We ran DFT-PBEsol on the neutral V_Rh defect in a sheet of bismuth rhodium bromide (BiRhBr6) (cell size N_atoms = 32) and found that its net spin moment of the cell is 2.999 μB and its largest spin moment on one atom is 0.258 μB.
We ran DFT-PBEsol on vanadium incorporated on the In sublattice in delafossite AgInO2 (1-in-7 replacement) (remark: doubtful: the moment doesn't fit the electron count, so bands are partly filled on this k-mesh) and found that its net spin moment of the cell is 1.49 μB and its largest spin moment on one atom is 1.264 μB.